DFT results

crystal, symmetry, case, theory, remark, quadrupole coupling constant CQ(²⁷Al) [MHz], atomic spin population (Voronoi partitioning) [electrons]
wurtzite AlN, P63mc, "As on N's site, charge +3, spin 1/2, about C1 symmetry, nucleus: Al with 3 N at 1.83 to 1.84 Å and 1 As at 2.53 Å, 2.53 Å from the atom with the most spin", DD-PBE0 on HSE06 geometries, -, 22.8, 0.068
α-Al2O3, R-3c, "pair made of a missing O atom and Ge on the Al site, charge 0, spin 1/2, about C1 symmetry, nucleus: Al with 5 O at 1.82 to 1.98 Å, 3.18 Å from the atom with the most spin", PBEsol on HSE06 geometries, -, 3.71, 0.103
beta-Si3N4, P63/m, "Al on Si's site next to interstitial O, charge +1, spin 1, about C1 symmetry, nucleus: Al with 4 N at 1.79 to 1.95 Å and 1 O at 1.92 Å, part of the defect, 1.88 Å from the atom with the most spin", PBEsol on HSE06 geometries, -, 13.4, -0.002
HfZrO4, Pc, "Al on Zr's site, polar orthorhombic phase, Hf and Zr in alternate (001) planes, charge +1, spin 1, about C1 symmetry, nucleus: Al with 6 O at 1.90 to 2.03 Å, part of the defect, 1.95 Å from the atom with the most spin", r²SCAN on HSE06 geometries, "a lower, rearranged state exists", 5.89, -0.015